Simulation summary

Formula, Symmetry, Case, Functional, Intraband plasma frequency [eV]
sodium indium sulfide (NaIn₂S₃), No. 164, -, "r2SCAN+rVV10, from the optical spectrum", 3.67
Ba-Hg-Pb compound BaHg₃Pb₃, No. 160, -, "r2SCAN, from the optical spectrum", 2.88
Au-Ga compound AuGa₂, No. 225, -, "r2SCAN, from the optical spectrum", 7.73
palladium germanide (PdGe₂), No. 205, -, "r2SCAN, from the optical spectrum", 5.20
magnesium nickel silicide (MgNi₃Si₇), No. 167, "wavelength: 350, thickness: 10", "PBEsol, from the optical spectrum", 3.39
In2TaMoS4, P-6m2, -, "r2SCAN, from the optical spectrum", 3.87
Ca-Mg-Zn compound CaMgZn₄, No. 216, -, "r2SCAN, from the optical spectrum", 6.23
B2 PdBe, -, -, "r2SCAN+rVV10, from the optical spectrum", 7.31
Rh-Bi compound RhBi₂, No. 14, -, "r2SCAN, from the optical spectrum", 2.14
CaTaN2, R-3m, -, "r2SCAN+rVV10, from the optical spectrum", 5.40
cesium niobium telluride (CsNb₂Te₄), No. 25, -, "r2SCAN, from the optical spectrum", 1.50
Ir-Sn compound IrSn₂, No. 225, -, "r2SCAN, from the optical spectrum", 6.00
Ac₂SnTe₄Se₃, No. 40, "wavelength: 633, thickness: 10", "r2SCAN+rVV10, from the optical spectrum", 5.41
CdIn2, I4/mmm, "wavelength: 4000, thickness: 10", "r2SCAN, from the optical spectrum", 10.20
Li-Cd compound Li₆Cd₅, No. 72, "wavelength: 633, thickness: 10", "PBEsol, from the optical spectrum", 4.45
Sr₂C₇P, No. 2, "wavelength: 633, thickness: 10", "r2SCAN, from the optical spectrum", 3.60
Li-Mg-Cd-In compound LiMgCdIn, No. 139, -, "r2SCAN, from the optical spectrum", 7.79
ScSiH, Cmcm, -, "r2SCAN+rVV10, from the optical spectrum", 3.56
NaZr₂CO₂, No. 164, "wavelength: 633, thickness: 10", "r2SCAN, from the optical spectrum", 4.33
Hf₃N₂S, No. 187, "wavelength: 633, thickness: 10", "r2SCAN, from the optical spectrum", 3.15
Heusler LiPd₂Ga, No. 225, "wavelength: 633, thickness: 10", "PBEsol, from the optical spectrum", 6.81
MnP-type platinum monogermanide, -, -, "r2SCAN, from the optical spectrum", 4.54
platinum telluride (PtTe), No. 166, "wavelength: 633, thickness: 10", "r2SCAN+rVV10, from the optical spectrum", 6.24
Na11Hg2Cd2, P-3m1, -, "r2SCAN, from the optical spectrum", 4.31
zirconium cadmium carbide (Zr₃CdC), No. 221, -, "r2SCAN, from the optical spectrum", 3.70
SnSbTe, No. 164, "wavelength: 300, thickness: 10", "PBEsol, from the optical spectrum", 1.68
Sr-Pd compound Sr₃Pd₂, No. 127, -, "r2SCAN, from the optical spectrum", 1.77
Sr-Pd-In compound Sr₂Pd₂In, No. 15, -, "r2SCAN, from the optical spectrum", 2.63
Li-Pd-Pt compound Li₂PdPt, No. 187, -, "r2SCAN, from the optical spectrum", 6.59